DFT results

We ran r2SCAN meta-GGA on V3C2 in Fddd and found that its net moment is 0.00 μB per atom.